Simulation summary

When In3Te2Se2 [R-3m, No. 166] is calculated with r²SCAN+rVV10, the exfoliation energy is 18.1 meV/Å².
When AuBO3 [C2/c, No. 15] is calculated with r²SCAN+rVV10, the formation energy is -1.3 eV per atom.
When the (10-1) surface of InAuCl6 [C2, No. 5] is calculated with r²SCAN+rVV10, the surface energy is 0.2 J/m².
When 400-nm-thick Hg-containing Ga21In15N36 with a background doping of 3.5 × 10¹⁷ cm⁻³ is calculated with VASP (PBE+U), the log10 of the SRH lifetime is -5.73 s.